* Si dangling-bond defect (nearest neighbors: two O, one Si) near the Si0.75Ge0.25(110)/SiO2 interface with the Si0.75Ge0.25 epitaxially strained to Si, 1.4 Å into the amorphous SiO2 from interface 1, total charge 0, reaction: Si• + H2 → Si-H + H: HSE06 + transition-state theory with a kT/h prefactor (remark: one path at one site in one model; the released atom ends up bonded, not free; this method missed its lab check) common logarithm of the forward rate coefficient in s⁻¹, with zero-point correction, at 125 °C 3.4, common logarithm of the forward rate coefficient in s⁻¹, with zero-point correction, at 400 °C 7.5, base-10 logarithm of the reverse rate constant (s⁻¹) including zero-point energy at 125 °C 3.3, base-10 logarithm of the reverse rate constant (s⁻¹) including zero-point energy at 400 °C 7.5
* unsaturated bond on a Si atom bonded to three N atoms, close to the interface of Si3N4 on the polar faces of Al0.25Ga0.75N, 5.1 Å into the amorphous Si3N4 from interface 2, the N face, (000-1), of Al0.25Ga0.75N against Si3N4, total charge +1, reaction: Si-H + H on an anion → bare Si + H2: HSE06 + transition-state theory with a kT/h prefactor (remark: one path at one site in one model; the H2 is bound to the site; the reactants have a lower arrangement; not checked against measurements) common logarithm of the forward rate coefficient in s⁻¹, with zero-point correction, at 125 °C -9.0, common logarithm of the forward rate coefficient in s⁻¹, with zero-point correction, at 400 °C 0.2
* C dangling bond (backed by three Si, a C adatom over a second-layer C) near the interface of SiO2 on the polar faces of 4H-SiC, 0.5 Å into the amorphous SiO2 from interface 1, the Si face, (0001), of 4H-SiC against SiO2, total charge 0, reaction: C• + H2 → C-H + H: r2SCAN+rVV10 + transition-state theory with a kT/h prefactor (remark: one path at one site in one model; the released atom ends up bonded, not free; the same calculation in HSE06 missed its lab check) common logarithm of the forward rate coefficient in s⁻¹, with zero-point correction, at 125 °C 7.0, common logarithm of the forward rate coefficient in s⁻¹, with zero-point correction, at 400 °C 9.6, base-10 logarithm of the reverse rate constant (s⁻¹) including zero-point energy at 125 °C -18.2, base-10 logarithm of the reverse rate constant (s⁻¹) including zero-point energy at 400 °C -5.3
* O vacancy near the interface of a HfO2 and SiO2 bilayer on Si(001), HfO2 outermost, 1.1 Å into the amorphous SiO2 from interface 1, the upper (001) face of Si against SiO2, total charge 0, reaction: Si-Si + HF → Si-F + H-Si: HSE06 + transition-state theory with a kT/h prefactor (remark: one path at one site in one model; may include a change elsewhere in the stack; not checked against measurements) common logarithm of the forward rate coefficient in s⁻¹, with zero-point correction, at 125 °C 2.7, common logarithm of the forward rate coefficient in s⁻¹, with zero-point correction, at 400 °C 7.1, base-10 logarithm of the reverse rate constant (s⁻¹) including zero-point energy at 125 °C -31.2, base-10 logarithm of the reverse rate constant (s⁻¹) including zero-point energy at 400 °C -13.0
* regular Si-O bond near the interface of HfO2/SiO2 on Si0.75Ge0.25(001) strained to Si, 0.5 Å into the amorphous SiO2 from interface 1, the upper (001) face of Si0.75Ge0.25 against SiO2, total charge 0, reaction: Si-O + HF → Si-F + H-O: r2SCAN+rVV10 + transition-state theory with a kT/h prefactor (remark: one path at one site in one model; not checked against measurements) common logarithm of the forward rate coefficient in s⁻¹, with zero-point correction, at 125 °C 1.7, common logarithm of the forward rate coefficient in s⁻¹, with zero-point correction, at 400 °C 6.5, base-10 logarithm of the reverse rate constant (s⁻¹) including zero-point energy at 125 °C 4.0, base-10 logarithm of the reverse rate constant (s⁻¹) including zero-point energy at 400 °C 7.9
* near-interface Si dangling bond backed by three O, SiO2 on Si(001), 3.1 Å into the amorphous SiO2 from interface 1, total charge 0, reaction: Si• + H2 → Si-H + H: HSE06 + transition-state theory with a kT/h prefactor (remark: one path at one site in one model; this method missed its lab check) common logarithm of the forward rate coefficient in s⁻¹, with zero-point correction, at 125 °C 8.4, common logarithm of the forward rate coefficient in s⁻¹, with zero-point correction, at 400 °C 10.5
* regular network O atom close to the interface of amorphous SiO2 on amorphous InGaZnO4, 4.3 Å into the amorphous InGaZnO4 from interface 2, total charge +1, reaction: O-H → H on another O, sought towards the channel's middle: HSE06 + transition-state theory with a kT/h prefactor (remark: one path at one site in one model; not checked against measurements) common logarithm of the forward rate coefficient in s⁻¹, with zero-point correction, at 125 °C 9.9, common logarithm of the forward rate coefficient in s⁻¹, with zero-point correction, at 400 °C 11.3
* O vacancy in the vicinity of the a-InGaZn4O7/a-Al2O3 interface, 1.3 Å into the amorphous Al2O3 from interface 2, total charge +1, reaction: H in the O vacancy → the vacancy + H on a nearby anion: HSE06 + transition-state theory with a kT/h prefactor (remark: one path at one site in one model; not checked against measurements) common logarithm of the forward rate coefficient in s⁻¹, with zero-point correction, at 125 °C -8.9, common logarithm of the forward rate coefficient in s⁻¹, with zero-point correction, at 400 °C 0.3
* a regular In-O bond near the interface of amorphous HfO2 on amorphous InGaZn4O7, 0.7 Å into the amorphous InGaZn4O7 from interface 2, total charge 0, reaction: In-O + H2 → In-H + H-O: HSE06 + transition-state theory with a kT/h prefactor (remark: one path at one site in one model; not checked against measurements) common logarithm of the forward rate coefficient in s⁻¹, with zero-point correction, at 125 °C -5.0, common logarithm of the forward rate coefficient in s⁻¹, with zero-point correction, at 400 °C 2.6, base-10 logarithm of the reverse rate constant (s⁻¹) including zero-point energy at 125 °C -3.6, base-10 logarithm of the reverse rate constant (s⁻¹) including zero-point energy at 400 °C 3.4